We ran GGA-PBE on orthorhombic RuSeTe [Pmn2<sub>1</sub>] and found that its volume is 21 Å^3/atom.
When ilmenite magnesium metastannate is calculated with GGA-PBEsol, the volume is 12 Å^3/atom.